* amorphous InGaZnO4 surface with OH at an areal density of 6.9 nm⁻², surface O atom (bonded to Ga and In; 1.2 Å below the adsorbate-free surface's top heavy atom) beside the adsorbed product of the step O-H* + O-AlMe(OiPr)* → (O)2Al(OiPr)* + CH4 (earlier: AlMe2(OiPr) monomer binds at O-H and loses Me as CH4), adsorbed at a surface density of 0.86 × 10¹⁴ per cm²: r²SCAN+rVV10 (remark: one small patch, and a learned potential made the glass; the surface is metastable, as it has a lower form; the product may have lower forms) interatomic distance between bonded O and Ga atoms 1.80 Å, interatomic distance between bonded O and In atoms 2.04 Å